{"formula": "bare Cu(111)", "case": "reaction HfCp(NMe2)3 → C11H22HfN3* + H* (by C-H scission; HfCp(NMe2)3 = (cyclopentadienyl)tris(dimethylamido)hafnium) at a full inhibitor layer of 2,2,6,6-tetramethyl-3,5-heptanedione (enol) (bound by Hthd → C11H19O2* + ½ H2; 1.3 per nm²), 1.48 nm² cell", "xc": "r2SCAN+rVV10", "remark": "the inhibitors move aside, over an unknown barrier", "Bader partial charge on the reacting Cu atom in the transition-state structure [e]": 0.05, "Bader partial charge on the reacting C atom in the transition-state structure [e]": 0.57, "Bader partial charge on the reacting H atom in the transition-state structure [e]": -0.26}